Q: What does r2SCAN give for CuAg<sub>6</sub>Se<sub>4</sub> in I-42m, No. 121?
A: The bare intraband plasma frequency ħω_p is 3.05 eV, the lowest bare plasma energy over all polarisations is 0.78 eV, the lowest bulk plasmon energy is 13.39 eV, the opaque-surface solar absorptance α<sub>sol</sub> is 64 %, the visible light transmittance of a 10 nm film is 48 % and the hyperbolic spectral bandwidth Δ(ħω) is 0.62 eV.

Q: What does r2SCAN give for AlTa<sub>2</sub>Zr in P4mm, No. 99?
A: The bare intraband plasma frequency ħω_p is 4.15 eV, the lowest bare plasma energy over all polarisations is 3.38 eV, the lowest bulk plasmon energy is 18.92 eV, the opaque-surface solar absorptance α<sub>sol</sub> is 42 %, the visible light transmittance of a 10 nm film is 17 % and the hyperbolic spectral bandwidth Δ(ħω) is 0.00 eV.

Task: estimate the r2SCAN result for Cu<sub>8</sub>Mg in I4/mmm, No. 139.
Answer: bare intraband plasma frequency ħω_p 7.91 eV, lowest bare plasma energy over all polarisations 7.67 eV, lowest bulk plasmon energy 10.12 eV, plasmonic FOM (−Re ε/Im ε) at 633 nm 2.5, opaque-surface solar absorptance α<sub>sol</sub> 18 % and visible light transmittance of a 10 nm film 46 %

Task: estimate the r2SCAN result for Al<sub>4</sub>IrRhSc<sub>2</sub> in Amm2, No. 38.
Answer: bare intraband plasma frequency ħω_p 4.37 eV, lowest bare plasma energy over all polarisations 4.15 eV, lowest bulk plasmon energy 17.06 eV, plasmonic FOM (−Re ε/Im ε) at 633 nm 0.21, opaque-surface solar absorptance α<sub>sol</sub> 41 % and visible light transmittance of a 10 nm film 30 %

Task: estimate the r2SCAN result for Cu5GeP in P4/mmm.
Answer: bare intraband plasma frequency ħω_p 6.06 eV, lowest bare plasma energy over all polarisations 5.59 eV, lowest bulk plasmon energy 16.59 eV, plasmonic FOM (−Re ε/Im ε) at 633 nm 0.09, opaque-surface solar absorptance α<sub>sol</sub> 41 % and visible light transmittance of a 10 nm film 45 %

Q: What does r2SCAN give for Ga<sub>3</sub>Ru<sub>2</sub>Y<sub>3</sub> in Cmcm, No. 63?
A: The bare intraband plasma frequency ħω_p is 2.26 eV, the lowest bare plasma energy over all polarisations is 2.05 eV, the lowest bulk plasmon energy is 14.59 eV, the plasmonic FOM (−Re ε/Im ε) at 633 nm is 0.09, the opaque-surface solar absorptance α<sub>sol</sub> is 45 % and the visible light transmittance of a 10 nm film is 26 %.

Q: What does r2SCAN give for Ti<sub>3</sub>ZnSr<sub>4</sub>O<sub>12</sub> in Im-3m, No. 229?
A: The bare intraband plasma frequency ħω_p is 2.29 eV, the lowest bulk plasmon energy is 1.56 eV, the width Δ(ħω) of the transparency band above the plasmon is 0.00 eV, the opaque-surface solar absorptance α<sub>sol</sub> is 74 %, the visible light transmittance of a 10 nm film is 96 % and the average interband dielectric loss factor ε″ over the 800–2500 nm band is 4.6.

Task: estimate the r2SCAN result for GaIn<sub>4</sub>Mg<sub>3</sub>Ba<sub>2</sub> in P-4m2, No. 115.
Answer: bare intraband plasma frequency ħω_p 4.24 eV, lowest bare plasma energy over all polarisations 2.49 eV, lowest bulk plasmon energy 10.49 eV, plasmonic FOM (−Re ε/Im ε) at 633 nm 0.13, opaque-surface solar absorptance α<sub>sol</sub> 40 % and visible light transmittance of a 10 nm film 23 %

Task: estimate the r2SCAN result for PtRu<sub>3</sub>Ti<sub>4</sub> in Pmmm, No. 47.
Answer: bare intraband plasma frequency ħω_p 3.95 eV, lowest bare plasma energy over all polarisations 3.14 eV, lowest bulk plasmon energy 11.14 eV, opaque-surface solar absorptance α<sub>sol</sub> 44 %, visible light transmittance of a 10 nm film 15 % and hyperbolic spectral bandwidth Δ(ħω) 0.00 eV

Q: What does r2SCAN give for PdAg2 in I4/mmm?
A: The bare intraband plasma frequency ħω_p is 7.25 eV, the lowest bare plasma energy over all polarisations is 7.19 eV, the plasmonic FOM (−Re ε/Im ε) at 633 nm is 0.49, the opaque-surface solar absorptance α<sub>sol</sub> is 32 %, the visible light transmittance of a 10 nm film is 33 % and the hyperbolic spectral bandwidth Δ(ħω) is 0.00 eV.

Task: estimate the r2SCAN result for Ga<sub>5</sub>Ag<sub>7</sub>La in Imm2, No. 44.
Answer: bare intraband plasma frequency ħω_p 4.02 eV, lowest bare plasma energy over all polarisations 3.80 eV, lowest bulk plasmon energy 10.98 eV, plasmonic FOM (−Re ε/Im ε) at 633 nm 0.82, opaque-surface solar absorptance α<sub>sol</sub> 28 % and visible light transmittance of a 10 nm film 22 %

Task: estimate the r2SCAN result for AuZr<sub>2</sub>C in Cmcm, No. 63.
Answer: bare intraband plasma frequency ħω_p 3.34 eV, lowest bare plasma energy over all polarisations 2.90 eV, lowest bulk plasmon energy 15.23 eV, opaque-surface solar absorptance α<sub>sol</sub> 48 %, visible light transmittance of a 10 nm film 29 % and hyperbolic spectral bandwidth Δ(ħω) 0.00 eV